First-principles data

Compound, Space group, Case, Functional, Remark, Ionization potential (IP) [eV]
MoWSSe3, #26, "atomically thin sheet, 3-layer slab", HSE12+SOC, doubtful, 5.81
AgLaSrSe3 (100), #11, d_slab = 15.3 Å, HISS+SOC, -, 5.92
BSe, Fmm2, "sheet, 1 layer", HSE06+D3, -, 6.17
ordered Sn0.2Ge0.8 (100), #88, "film thickness: 9.2 Å, termination: H", DFT-HSE06, -, 5.06
Ge6SiC, R3m, "(11-20) surface, 7.6 Å film", rev-vdW-DF2, -, 4.42
TiCu2Te3, #11, "atomically thin sheet, number of layers: 1", HSE06+D3(BJ), -, 4.72
YCuSe2, P3m1, "(11-20) surface, 6.1 Å film", AM05, -, 4.48
BaTa2O6, C2/m, "(110) surface, 14.3 Å film", DFT-r2SCAN, -, 6.86
SnZrSSe3, #6, "atomically thin sheet, number of layers: 1", MS0, doubtful, 6.19
ReRb2I6 (111), #225, d_slab = 13.0 Å, DFT-r2SCAN, not the ground state, 5.75
tungsten ditelluride, #187, "atomically thin sheet, 2-layer slab", DFT-HSE06, -, 4.96
silver aluminium selenide (11-20), #166, d_slab = 5.6 Å, DFT-PBEsol, -, 5.55
SnGeO4, C2/m, "(001) surface, 7.4 Å film", DFT-r2SCAN, -, 8.59
ordered Mg0.5Cd0.5S (010), #8, d_slab = 8.1 Å, DFT-PBEsol, -, 6.32
ordered In0.2Al0.8Sb (100), #119, d_slab = 6.6 Å, DFT-r2SCAN, -, 5.00
cadmium oxide (0001), #194, d_slab = 9.5 Å, HSE12, doubtful: this k-mesh is coarse for a metal, 6.19
ZnCaTeO5 (110), #15, d_slab = 10.1 Å, DFT-HSE06, -, 7.16
cesium bromide, -, "thin film exposing the (10-10) face, ca. 13 Å thick", DFT-r2SCAN, -, 4.96
Cs2CdGeTe4, I-42m, "(100) surface, 18.0 Å film", WC, -, 5.06
NiPt3O8, #166, "atomically thin sheet, 2-layer slab", DFT (LDA), -, 7.43
CsRbTlBi, Imm2, "(010) surface, 15.7 Å film", DFT (LDA), -, 2.49
Bi2Se2Te, #160, "atomically thin sheet, number of layers: 1", HISS, doubtful, 6.00
BiAuCa2 (110), #225, d_slab = 5.3 Å, LAK, -, 3.33
NaCoF3, Pnma, "(001) surface, 10.7 Å film", HISS, not the ground state, 7.77
AuPS2, #6, "atomically thin sheet, 2-layer slab", rev-vdW-DF2, doubtful, 4.88
PbCdI4, C2/m, "sheet, 1 layer", HSE06+D3, -, 6.70
Ga2Mg2S2Se3, #164, "atomically thin sheet, 2-layer slab", HISS, -, 5.66
KTO (010), #15, d_slab = 10.6 Å, DFT-PBEsol, -, 5.99
Zn5S2SeTe2, Cm, "(010) surface, 8.1 Å film", HSE12, -, 6.40
BaLi2SiTe4 (100), #121, d_slab = 11.2 Å, DFT (LDA), -, 5.61
CaCu2GeSe4, I-42m, "(100) surface, 6.1 Å film", DFT-r2SCAN, -, 4.93
Zn2CdMgTe4 (11-20), #156, d_slab = 11.0 Å, vdW-DF2, -, 5.69